First-principles data

## clean m-HfO$_2$(001), surface Hf atom (bonded to 6 O, and to F of the adsorbate; 1.0 Å below the adsorbate-free surface's top heavy atom) beside reacted ClF3 (split into ClF (on O) and 2 × F (on Hf)), adsorbed at an areal density of 0.95/nm²
HSE06 ΔSCF on r2SCAN+rVV10 geometries results
remark: its lab check passed, but had no case like this; the surface is metastable, as it has a lower form; its calibration, in a metal, may not carry over; other products may be lower; less sure for a transition metal in a compound
E$_B$(Hf 4f7/2) (adsorbate-free surface E$_{vac}$ = 0, calibrated to one experimental line): 22.08 eV